DFT results

We ran r²SCAN+rVV10 on the reaction O-H* + Ru(tmm)(CO)3 → O-Ru(CO)3(tmm·H)* (Ru(tmm)(CO)3 = tricarbonyl(trimethylenemethane)ruthenium) at a full inhibitor layer of 1,3-dimethylimidazol-2-ylidene (bound by IMe + H* → C5H9N2*; 0.7 per nm²) on a-SiO2 (4.1 OH/nm²) (1.45 nm² supercell) (remark: not checked against measurements; one patch of a glass that a learned potential made; the slab has a lower form) and found that its ETS − E(separated reactants) is 0.57 eV, its reaction barrier from the adsorbed state is 1.28 eV, its change in transition-state energy due to the inhibitor (inhibited − uninhibited, most favorable site on each) is 0.40 eV and its ΔEr for forming the adsorbed products from the non-interacting reactants is -0.53 eV.